Simulation summary

| Compound | Symmetry | Theory | Result |
|---|---|---|---|
| NaCaOF | P4/mmm | r2SCAN shifted to the HSE06 gap | lowest photon energy with direct absorption coefficient α_dir ≥ 1 μm⁻¹ 5.24 eV; computed absorption onset relative to the band gap 0.08 eV; lowest photon energy with direct absorption coefficient α_dir ≥ 10 μm⁻¹ 6.11 eV; 589 nm absorption coefficient due to k-conserving transitions 0.00 per μm; limiting efficiency of a 0.5-micrometre-thick solar cell based on the direct absorption spectrum 0.0 % |
| ZnAl4 | I4/m | r2SCAN meta-GGA | absorptive part of the interband relative permittivity at 0.5 eV 94; absorptive part of the interband relative permittivity at 0.75 eV 68; absorptive part of the interband relative permittivity at 1 eV 30; absorptive part of the interband relative permittivity at 1.25 eV 17; absorptive part of the interband relative permittivity at 1.5 eV 16; absorptive part of the interband relative permittivity at 2 eV 37 |
| LiCr2Se4 | P2/m | HSE06 hybrid DFT | computed E_gap 0.00 eV |
| YbCmO4 | R-3m | r2SCAN meta-GGA | number of electrons in occupied 5f states per curium atom 6.8; mean energy of the occupied curium 5f states measured from EF -2.11 eV; 2p-projected electron count per O site in the occupied bands 4.7; band center ε_2p − EF of occupied O states -2.59 eV |
| Ce2PuZrN4 | P2/m | r2SCAN meta-GGA | magnetic moment per atom 0.00 μB/atom |
| Y2MnIr3Ge4 | P-4m2 | r2SCAN meta-GGA | Fermi-level DOS projected onto Y 4d orbitals (per eV per Y atom) 0.64; Fermi-level DOS projected onto Mn 3d orbitals (per eV per Mn atom) 0.55; Fermi-level DOS projected onto Ir 5d orbitals (per eV per Ir atom) 0.50; Fermi-level DOS projected onto Ge 4s orbitals (per eV per Ge atom) 0.029; Fermi-level DOS projected onto Ge 4p orbitals (per eV per Ge atom) 0.33 |
| Y6AsP2Se3 | C2/m | r2SCAN meta-GGA | G 55.3 GPa; Young's modulus 136 GPa; Poisson coefficient 0.23; theoretical density 5.28 g/cc; incompressibility K 83.5 GPa; universal elastic anisotropy index 0.67 |
| Ni2Pd2GeSi | P4mm | HSE06 hybrid DFT | computed E_gap 0.00 eV |
| TaW7 | R-3m | r2SCAN meta-GGA | first-neighbor distance r(W–W) 2.73 Å; nearest-neighbour Ta–W distance 2.76 Å |
| Sc9InAl2 | P4/mmm | r2SCAN meta-GGA | 3p-projected electron count per Al site in the occupied bands 2.8; band center ε_3p − EF of occupied Al states -1.84 eV |
| Ni4AlSi | Pmc21 | r2SCAN meta-GGA | intensity reflection coefficient at 450 nm 46 %; intensity reflection coefficient at 550 nm 56 %; intensity reflection coefficient at 633 nm 60 %; intensity reflection coefficient at 650 nm 61 % |
| La6RuIr2Br3 | C2/m | r2SCAN+rVV10 | absorptive part of the interband relative permittivity at 3 eV 11; absorptive part of the interband relative permittivity at 5 eV 7.6 |
| InMoO4 | Cmmm | GW (G0W0 from r2SCAN) | computed E_gap 1.49 eV |
| KHS3 | P21 | r2SCAN meta-GGA | volume 23.1 Å3/atom |
| CuCoGaF6 | P-31c | r2SCAN+U | average electron effective mass 0.54 m_0 |
| C7H7ClN2S | P-1 | r2SCAN+rVV10 | 3p-projected electron count per S site in the occupied bands 4.4; VBM-referenced center of mass of the occupied S 3p partial DOS -1.12 eV; 3p-projected electron count per Cl site in the occupied bands 5.1; VBM-referenced center of mass of the occupied Cl 3p partial DOS -3.48 eV |